Calculated properties

## AlCl3 adsorbed on bare Cu(100), coverage 0.99 per nm², intact
rev-vdW-DF2 results
shortest bond from adsorbate Cl to surface Cu: 2.43 Å